Computed values

With PBEsol+DMFT, we obtain for P substituting for N (site 2 of 6) in Nb5V2CN6 [P3m1] (5.56% P) a maximum PM-phase persistent d-shell moment of 0.096 μB and a largest instantaneous d-electron local moment of 1.721 μB. Calculations on a (001) film of SrGe (about 10 Å thick) with HSE (remark: doubtful: this k-mesh is coarse for a metal) yield a workfunction of 3.06 eV. Calculations on sulfur on the oxygen site (S_O) (next to 2 Mg and 2 V) in MgV2O4 [Imma] (1 in 16) with GGA-PBEsol yield an electronic DOS in a window of about ±0.4 eV centered on the Fermi energy of 0.464 states/eV per atom, a spin polarization near the Fermi level of 86.35 %, a total magnetic moment per cell of 16 μB and a maximum spin magnetic moment on a single atom of 1.793 μB. With GGA-PBEsol, we obtain for neutral antisite ruthenium on the magnesium sublattice (Ru_Mg) in MgRuO4 [Pnc2] (24-atom cell) an electronic DOS in a window of about ±0.4 eV centered on the Fermi energy of 0.656 states/eV per atom. With optPBE-vdW, we obtain for the (10-10) surface plane of Co2Ni2Cu [P-3m1] (6.4 Å film) a workfunction of 4.66 eV. With HSE, we obtain for a neutral barium vacancy defect (Vac_Ba) in Ba2CuWO6 [I4/mmm] (30-atom cell) (remark: doubtful) a theoretical widest band gap in the vicinity of the Fermi level of 1.068 eV. With PET-OMAD-S (machine-learned potential), we obtain for Ta5Mo4Pt [P4/mmm] a volume per atom of 16.4 Å³/atom. Calculations on the (0 1 0) surface plane of TlHfSe2Cl [P21/m] (11.3 Å film) with r2SCAN+rVV10 yield an electron affinity χ of 3.83 eV. Calculations on Ca2AgO6At [R3] with HSE yield a theoretical widest band gap in the vicinity of the Fermi level of 3.006 eV and a theoretical HOMO-LUMO energy gap ΔE_HL of 0.449 eV. With HSE, we obtain for a neutral aluminum vacancy defect (Vac_Al) (next to 4 P) in In5Al2N2P5 [Imm2] (28-atom cell) a theoretical widest band gap in the vicinity of the Fermi level of 0.204 eV and a theoretical HOMO-LUMO energy gap ΔE_HL of 0.000 eV. Calculations on neutral antisite indium on the arsenic sublattice (In_As) in InGa2N2As [P3m1] (24-atom cell) with DFT-LDA yield an electronic DOS in a window of about ±0.4 eV centered on the Fermi energy of 0.088 states/eV per atom. With HSE, we obtain for bismuth on the copper site (Bi_Cu) in Ba2CuO3 [Immm] (1 in 5) (remark: doubtful: the average over energy may be far from the value at the Fermi level itself, and can even change the other way) an electronic DOS in a window of about ±0.4 eV centered on the Fermi energy of 0.095 states/eV per atom.